Simulation summary

LAK on r2SCAN geometries run on amorphous InGaZnO4 (cooled at 3 K/ps), Ga atom (neighbours O at 1.81, 1.86, 1.88 and 1.90 Å; H at 2.10 Å; nearest metal Zn at 2.97 Å; 2.1 Å from the defect) at interstitial H (charge 0; as H on metal; nearest metals Zn at 1.7 Å, Ga at 2.1 Å, Zn at 2.8 Å, Ga at 3.2 Å and In at 3.4 Å) (remark: a learned potential made the glass; this form is never the stable one in HSE06) finished: s-channel spin population in the atom's projector augmented-wave sphere = -0.006 electrons, p-projected spin density integrated over the atomic PAW sphere = -0.007 electrons, d component of the site-projected spin magnetisation (PAW sphere) = 0.005 electrons